Calculated properties

formula & case & theory & remark & total aluminum spin population [electrons] & total copper spin population [electrons] & total magnesium spin population [electrons] & total oxygen spin population [electrons] \\
\hline
sapphire (Al$_{2}$O$_{3}$) & Mg$_{\mathrm{Al}}$–Cu$_{\mathrm{i}}$ pair, q = -1, S = 1/2, approximately C3 symmetry & r2SCAN on HSE06 geometries & this charge is never the stable one & 0.32 & 0.22 & 0.00 & 0.46 \\